With r2SCAN+rVV10, we obtain for tricarbonyl(2,3-dimethylbutadiene)ruthenium adsorbed on a full inhibitor layer of ethanol (bound by EtOH → C2H5O* + ½ H2; 6.7 per nm²), less one molecule per cell, on bare TiN(100) surface (1.78 nm² cell) (remark: not checked against measurements; its electronic state is in doubt) a molecular adsorption energy (negative if bound) of -0.63 eV. With optB88-vdW//r2SCAN+rVV10, we obtain for ZrCl4 adsorbed on a full inhibitor layer of butanethiol (bound by BuSH → C4H9* + S* + ½ H2; 2.7 per nm²) on W(110) (clean surface) (1.48 nm² cell) (remark: not checked against measurements) a molecular adsorption energy (negative if bound) of -1.22 eV. With r2SCAN+rVV10, we obtain for tris(dimethylamino)(methyl)silane adsorbed on amorphous Si$_{3}$N$_{4}$ with 4.3 NH$_{2}$ and 4.3 NH per 100 Å² of surface (1.16 nm² cell) (remark: not checked against measurements; one patch of a glass that a learned potential made; the slab has a lower form) a molecular adsorption energy (negative if bound) of -0.81 eV. With RPBE//r2SCAN+rVV10, we obtain for H2O adsorbed on a full inhibitor layer of hexanethiol (bound by HexSH → C6H13S* + ½ H2; 5.7 per nm²) on Ru(0001) (clean surface) (1.57 nm² cell) (remark: r2SCAN+rVV10 missed its lab check on layers' densities and losses) a molecular adsorption energy (negative if bound) of 0.55 eV. Calculations on MoO2Br2 adsorbed on a full inhibitor layer of (dimethylamino)trimethylsilane (bound by SiMe3(NMe2) + H* → SiC3H9* + C2H7N; 2.8 per nm²) on amorphous SiO2 with 4.1 OH per nm² (1.45 nm² cell) with rev-vdW-DF2//r2SCAN+rVV10 (remark: not checked against measurements; one patch of a glass that a learned potential made; the slab has a lower form) yield a molecular adsorption energy (negative if bound) of -0.37 eV. Calculations on bis(ethylcyclopentadienyl)ruthenium adsorbed on amorphous Ta$_{2}$O$_{5}$ surface bearing 4.7 OH groups per nm² (1.27 nm² cell) with ωB97M-V//r2SCAN+rVV10 (remark: not checked against measurements; one patch of a glass that a learned potential made; the slab has a lower form) yield a molecular adsorption energy (negative if bound) of -1.48 eV. With optB88-vdW//r2SCAN+rVV10, we obtain for thiophene adsorbed on Mo(110) (clean surface) (1.12 nm² cell) (remark: not checked against measurements) a molecular adsorption energy (negative if bound) of -2.47 eV. With optB88-vdW//r2SCAN+rVV10, we obtain for tetrakis(dimethylamido)hafnium adsorbed on a full inhibitor layer of 2,2,6,6-tetramethyl-3,5-heptanedione (enol) (bound by Hthd + OH* → C11H19O2* + H2O; 1.7 per nm²) on amorphous HfO$_{2}$ surface bearing 6.7 OH groups per nm² (1.19 nm² cell) (remark: not checked against measurements; one patch of a glass that a learned potential made) a molecular adsorption energy (negative if bound) of -0.92 eV. With r2SCAN+rVV10, we obtain for bis(tert-butylimido)bis(dimethylamido)molybdenum adsorbed on a full inhibitor layer of aniline (bound by aniline + OH* → C6H6N* + H2O; 4.5 per nm²), less one molecule per cell, on amorphous Al$_{2}$O$_{3}$ surface bearing 7.2 OH groups per nm² (1.11 nm² cell) (remark: not checked against measurements; crowded by its periodic images; one patch of a glass that a learned potential made; the slab has a lower form) a molecular adsorption energy (negative if bound) of -0.86 eV. Calculations on tetrakis(dimethylamido)hafnium adsorbed on a full inhibitor layer of butylamine (bound by BuNH2 → C4H10N* + ½ H2; 6.1 per nm²), less one molecule per cell, on Cu(111) (clean surface) (1.48 nm² cell) with optB88-vdW//r2SCAN+rVV10 (remark: not checked against measurements) yield a molecular adsorption energy (negative if bound) of -0.86 eV. With r2SCAN+rVV10, we obtain for bis(cyclopentadienyl)dihydridomolybdenum adsorbed on clean C54-TiSi$_{2}$(001) surface (1.57 nm² cell) (remark: not checked against measurements; the adsorbed molecule has a nearly broken bond; the slab has a lower form) a molecular adsorption energy (negative if bound) of -2.21 eV.